{"compound": "hexagonal CoZrSi", "space_group": "No. 186", "method": "r²SCAN", "cell volume per atom [A^3/atom]": 15.0}
{"compound": "MoCo2IrSi5", "space_group": "Cm", "method": "PBEsol", "cell volume per atom [A^3/atom]": 13.9}
{"compound": "Ge10SiC", "space_group": "Cm", "system": "at 1 GPa", "method": "PBEsol", "cell volume per atom [A^3/atom]": 20.2}
{"compound": "tetragonal Al₄PdSc₅", "space_group": "No. 123", "method": "vdW-DF2", "cell volume per atom [A^3/atom]": 19.7}
{"compound": "TiVCr2N4", "space_group": "Pmmm", "system": "at 4 GPa", "method": "r²SCAN", "cell volume per atom [A^3/atom]": 9.1}
{"compound": "CSe2", "space_group": "Pbcn", "system": "at 2 GPa", "method": "rVV10", "cell volume per atom [A^3/atom]": 24.6}
{"compound": "monoclinic HSbS₂", "space_group": "No. 12", "method": "HSE06+D3", "cell volume per atom [A^3/atom]": 21.6}
{"compound": "tetragonal Al₃Co₂Fe₂Si", "space_group": "No. 123", "system": "under uniaxial strain of -1% in the [001] direction", "method": "SevenNet-0 (machine-learned potential)", "cell volume per atom [A^3/atom]": 11.3}